DFT results

HSE06 hybrid DFT run on CdZn5S5Se (Cm), neutral S vacancy (site 1 of 5), 36-atom cell finished: calculated largest energy gap near the Fermi level = 2.490 eV, calculated E_LUMO − E_HOMO = 2.490 eV
DFT (PBEsol) run on ZrPdIn2 (Cmcm), (110) surface, 8.1 Å film finished: N(E) within ~0.2 eV of EF = 0.569 states/eV per atom
HSE06 hybrid DFT run on ZnRhTi(11-20) slab (P-3m1), 4.3 Å film (remark: doubtful: the average over energy may be far from the value at the Fermi level itself, and can even change the other way) finished: N(E) within ~0.2 eV of EF = 0.454 states/eV per atom
AM05 run on Sc3Se (Cmcm) finished: N(E) within ~0.4 eV of EF = 1.079 states/eV per atom
CAM-B3LYP run on Ba6Ni5O15 (R32) finished: calculated largest energy gap near the Fermi level = 5.591 eV, calculated E_LUMO − E_HOMO = 5.591 eV, max. atomic spin moment ms = 1.697 μ_B
HSE06 hybrid DFT run on Zr2ScMg(110) slab (Pmm2), 7.7 Å film finished: vacuum work function = 3.91 eV
r2SCAN meta-GGA run on LaBa5O6 (C2/m), Vac_{Ba}^0 (site 1 of 3), 36-atom cell finished: average outward relaxation of the first-neighbor shell around the defect = 0.246 Å, largest host-atom relaxation distance = 0.293 Å
DFT-LDA run on MgC2 (P42/mnm), Mo substituting for Mg, 1 in 16 (remark: doubtful: it includes the strain energy of another functional's geometry) finished: substitutional energy = 1.87 eV
r2SCAN meta-GGA run on Rb2TeAt6(101) slab (I4/m), 13.5 Å film finished: ionization energy = 5.73 eV
HSEsol run on Si11C (P3m1), B substituting for C, 1 in 4 finished: N(E) within ~0.4 eV of EF = 0.067 states/eV per atom
DFT (PBEsol) run on VHf6As2(10-10) slab (P-62m), 12.7 Å film finished: vacuum work function = 3.76 eV
mBEEF run on AuScBaTe3 (P2_1/m) (remark: doubtful: it includes the strain energy of another functional's geometry) finished: formation enthalpy = -1.31 eV per atom